DFT results

Hg2SeS (I-42d) by r2SCAN+rVV10 → density 7.81 g/cm³
trirutile copper(II) tantalate by r2SCAN meta-GGA → density 8.46 g/cm³
C32H24N2O8Rh2 (C2/m, No. 12) by r2SCAN+rVV10 → density 1.63 g/cm³
Yb2Cu3Te4O12Cl4 (P-1, No. 2) by r2SCAN+U+rVV10 → density 5.91 g/cm³, formation energy with spin-orbit coupling -1.599 eV/atom
La2GeSb4 (P-4m2, No. 115) by r2SCAN+rVV10 → density 6.59 g/cm³
Sn6RuCe3 (Cmcm, No. 63) by r2SCAN meta-GGA → density 7.66 g/cm³
YbPdSb (F-43m) by r2SCAN meta-GGA → density 9.40 g/cm³
Mo2O13P3 (Cc, No. 9) by r2SCAN+U → density 2.93 g/cm³
Sn4BaTe5 (Immm, No. 71) by r2SCAN+rVV10 → density 6.07 g/cm³
CuRhTa (Ama2, No. 40) by r2SCAN meta-GGA → density 13.2 g/cm³
V4Cr3Fe (P4/mmm) by r2SCAN meta-GGA → density 6.84 g/cm³
Al3InAu4Ba2 (P-4m2, No. 115) by r2SCAN meta-GGA → density 8.86 g/cm³
Sr2Pt3AgSb4 (P-4m2) by r2SCAN meta-GGA → density 9.42 g/cm³
SnMnF6 (Fm-3m, No. 225) by r2SCAN+U → density 3.54 g/cm³ [expt.: SnMnF6 (LiSbF6 type, R-3): density = 3.98 g/cm³ (pycnometry)]
Ir4ZrSc3 (R-3m, No. 166) by r2SCAN meta-GGA → density 12.1 g/cm³
Ga2CoSr (Cmcm, No. 63) by r2SCAN meta-GGA → density 5.77 g/cm³